Computed values

| Crystal | Symmetry | System | Method | Density of electronic states g(E) within roughly 0.2 eV on either side of the Fermi level [states/eV per atom] |
|---|---|---|---|---|
| Ag7Cu2 | C2/m | (100)-oriented surface, d_slab = 13.0 Å | hybrid DFT (HSE06) | 0.263 |
| Zr4GaSi | - | (101) thin film, about 8 Å thick, orientation given in the ordered crystal's axes, with cadmium in place of the outermost gallium | hybrid DFT (HSE06) | 0.698 |
| La2Sb | P4/nmm | (101) surface, 8.2 Å film | r2SCAN+SOC | 1.144 |
| MoCo2Al | P4/mmm | (110)-oriented surface, d_slab = 5.7 Å | HISS | 0.460 |